{"formula": "cubic Fr4SnTe4", "sg": "P-43n, No. 218", "xc": "r²SCAN+rVV10", "density [g/cm³]": 5.34, "ΔE vs. competing phases [meV per atom]": 6}
{"formula": "monoclinic YRuVO6", "sg": "Pc, No. 7", "xc": "r²SCAN+rVV10", "density [g/cm³]": 5.14, "ΔE vs. competing phases [meV per atom]": 62, "cohesive energy [eV per atom]": 6.25, "density of states at the Fermi energy [per eV per atom]": 0.11}
{"formula": "orthorhombic Fe3Pd3Pt2", "sg": "C222, No. 21", "xc": "DFT (r2SCAN)", "density [g/cm³]": 12.85, "ΔE vs. competing phases [meV per atom]": 22, "cohesive energy [eV per atom]": 4.94, "density of states at the Fermi energy [per eV per atom]": 0.43}
{"formula": "monoclinic Pd3InAs3", "sg": "Cm, No. 8", "xc": "r²SCAN+rVV10", "density [g/cm³]": 8.61, "ΔE vs. competing phases [meV per atom]": 126, "cohesive energy [eV per atom]": 3.91, "density of states at the Fermi energy [per eV per atom]": 0.45}